| formula | symmetry | theory | remark | result |
|---|---|---|---|---|
| SnGa2PdCa | No. 107 | r²SCAN | without LO-TO splitting | top zone-centre optical mode 190 cm⁻¹ |
| MgRhRuTi | No. 216 | DFT-LDA | - | DOS within ~0.2 eV of EF 0.624 states/eV per atom; Fermi-surface average of vF 4.721 10⁵ m/s |
| BaAs2Bi | No. 12 | DFT-LDA | - | atomic volume 30 Å3/atom |
| Ba3SSe2 | No. 164 | GGA-PBEsol | - | atomic volume 34 Å3/atom |